crystal & symmetry & case & method & remark & result \\
\hline
rock-salt MgO & - & Ga_Mg defect, doped with 3.7% gallium & DD-r2SCANH & doubtful & net spin moment of the cell 1 μB; largest spin moment on one atom 0.440 μB \\
monoclinic La3NTeSe & P2_1/m, #11 & - & PET-OMAD-S (machine-learned potential) & - & bulk modulus 46 GPa \\